DFT results

| Compound | Space group | Case | Method | Result |
|---|---|---|---|---|
| Cu2ScGaSe4 (copper scandium gallium selenide) | I-42m | - | r2SCAN | density 5.042 g/cm³; mean nearest-neighbour distance 2.443 Å; a 5.763 Å; unit-cell edge length c 11.06 Å; average of the 4 shortest interatomic distances from the Sc site 2.590 Å |
| In2Si2S3O3 | P1 | +2% [001] uniaxial strain, lateral dimensions fixed | HSE06 | calculated energy gap 2.7 eV |
| LaLuCu2O2Se2 | P4mm | - | r2SCAN | softest optical mode frequency at q = 0 (negative if unstable) 48.04 1/cm; direction-averaged optical dielectric constant 7.304; static refractive index n(0) averaged over directions 2.703 |
| ZrTa5Al3C3 (zirconium tantalum aluminum carbide) | Cm | - | PET-MAD-S 1.6 (machine-learned potential) | polycrystalline shear wave velocity 3.072 km s⁻¹; Debye temperature from elastic wave velocities 413.3 K |